Simulation summary

According to DFT (PBEsol), Cu2CdGeS4 in C2 has a relative energy vs. I-42m ordering of 13.94 meV atom⁻¹.
At the r2SCAN+D4 level, AgCuAl2Se4 in Pmm2, no. 25 shows a relative energy vs. I-42m ordering of -1.259 meV atom⁻¹.